Mn substituting for Ni at the Σ5 (310)[001] symmetric tilt grain boundary in CsCl-type NiAl, substituting for Ni 2.0 Å from the boundary plane, one solute atom per 0.78 nm²; DFT (r2SCAN) (remark: not checked against measurements); segregation energy from substitutional solution in the NiAl bulk (negative when the solute is bound): -0.20 eV
Cl replacing Al at the coincidence interface of NiAl(110) with O-terminated α-quartz SiO$_{2}$(0001), substituting on the most open Al site, one solute atom per 1.74 nm², matched at 15:8 surface cells, rotated by 30°, SiO2 strained by 2.9% and 0.8%; DFT (r2SCAN) (remark: not checked against measurements; an idealized interface, with no sites tried inside the SiO2; the partner has distorted; a lower, rearranged form isn't counted; the solute relaxes over 1 Å off that site); segregation energy from substitutional solution in the NiAl bulk (negative when the solute is bound): -3.93 eV